Q: What does LDA give for Si substituting for C in Zr3V3C (Fd-3m) (1 in 4)?
A: The density of states within about 0.4 eV of the Fermi level is 1.276 states/eV per atom.

Q: What does vdW-DF3-opt1 give for the (001) surface of Ca2BiF (P21/c) (3.4 Å film)?
A: The computed smallest direct gap is 0.925 eV.

Q: What does r2SCAN-L give for Ca$_{8}$Mg$_{2}$Rh (C2/m)?
A: The computed band gap is 0.00 eV.

Q: What does r²SCAN give for LaCuGe$_{2}$ (Cmcm)?
A: The density of states within about 0.2 eV of the Fermi level is 0.259 states/eV per atom.